PBE0@PBE gives a 2D form of In2SeS in R3m, no. 160 (4L) (remark: doubtful) an EA of 4.71 eV. r2SCAN+D3(BJ) gives an AlSc3N4(010) slab in C2/m, no. 12 (7.7 Å slab) an ionization energy of 3.54 eV. SevenNet-l3i5 (machine-learned potential) gives NbTaV2O8 in Pm, no. 6 a VRH shear modulus G of 61.61 GPa, an E_Hill of 164.2 GPa, a highest zone-center phonon frequency of the computed cell of 806.0 1/cm and a ΔH_mix relative to VNbO4 (Pmn21) and VTaO4 (Pmn21) of 0.751 meV per atom. PBE predicts that an AlNi2Hf2(100) slab in P4/mbm, no. 127 (3.5 Å slab) has a surface energy γ of 2.08 J/m^2. PBEsol gives RuPd2NiGe2 in P-4m2 a compression modulus of 187 GPa. r2SCAN+D3(BJ) predicts that the (11-20) surface of Cd2SeTe in P3m1 (11.0 Å film) (remark: doubtful: it includes the strain energy of another functional's geometry) has a surface energy γ of 0.36 J/m^2. r2SCAN+D4 predicts that Cd6S3SeTe2 in P3m1 has a calculated max. energy gap near EF of 0.287 eV and a calculated energy gap between occupied and unoccupied states of 0.287 eV. r2SCAN+D3(BJ) gives an indium substitutional on molybdenum (InMo) (next to 6 Se) in MoWSe3Te in P3m1, no. 156 (x_In = 25%) (remark: doubtful) a cell spin magnetic moment of 0.082 μB and a maximum atom-resolved spin moment of 0.029 μB. MACE-MPA-0 (machine-learned potential) gives Zn2Mg2TeSe3 in R3m, no. 160 a C44 of 15.57 GPa, a highest zone-center phonon frequency of the computed cell of 312.5 1/cm, a ν (Hill average) of 0.320, a longitudinal sound velocity vl (polycrystalline) of 4.085 km/s, a shear sound speed (polycrystalline) of 2.100 km/s and a Debye temperature ΘD from the average sound velocity of 233.0 K. PBE gives the (100) face of hafnium titanate (HfTiO4) in C2, no. 5 (7.3 Å slab) a calculated Eg of 3.20 eV. Experimentally, HfTiO4 (orthorhombic, Pbcn) has an optical gap of 3.42 eV (nanostructure, nanocrystalline sputtered film, allowed indirect transition, optical transmission). PBEsol predicts that an alpha-Pd3Nb(100) slab (3.9 Å slab) has an average nearest-neighbor distance ⟨dNN⟩ of 2.605 Å, a film thickness (nucleus to nucleus) of 2.323 Å and a smallest interatomic separation of 2.567 Å. PBE+D3(BJ) gives a zinc-blende indium phosphide(110) slab (8.4 Å slab) (remark: doubtful: it includes the strain energy of another functional's geometry) a surface energy γ of 0.79 J/m^2. Experimentally, it has a surface energy of 0.86 J/m² (single crystal, (110) face, indentation bend fracture). PET-OMat-S (machine-learned potential) predicts that ZrHf3N4 in Pm-3m, no. 221 has a VRH shear modulus G of 133.8 GPa, an E_Hill of 340.9 GPa, a C11 of 513.3 GPa, a C12 of 120.9 GPa, a C44 of 103.1 GPa and a ν (Hill average) of 0.274. PBE+D4 gives the (11-20) face of calcium nitride bromide (Ca2NBr) in R-3m, no. 166 (3.7 Å slab) an ionization energy of 2.91 eV. LDA gives a neutral vacant hydrogen site (VH) (12-fold site) in La2H5 in I4_1/amd, no. 141 (28-atom cell, La-rich growth conditions) (remark: doubtful: it includes the strain energy of another functional's geometry) an energy of formation of -0.43 eV. PET-OMat-S (machine-learned potential) predicts that a tin substitutional on bismuth (SnBi) (next to 4 Se and 2 Te) in BiSbSeTe2 in P1, no. 1 (1 of 6 replaced) (remark: doubtful: it includes the strain energy of another functional's geometry) has an energy of substitution of -0.03 eV.